hexagonal Sc₂SbSe (#187) | HSE06 | calculated bandgap energy 0.00 eV
rhombohedral Mg₂Rh₃Ge₂ (#166), (101̄1) surface plane, 3.6 Å slab | r2SCAN | average nearest-neighbour interatomic distance 2.458 Å | distance between the top and bottom atomic planes of the slab 2.676 Å | smallest interatomic separation 2.419 Å
monoclinic SrGeV₂O₈ (#12), (100) surface plane, 12.6 Å slab | PET-OMat-S (machine-learned potential) | E_surf 1.60 J/m²
PdAl5 (I4/mcm), neutral Pd vacancy, 48-atom cell, Al-rich | PBEsol | formation energy E_f 1.30 eV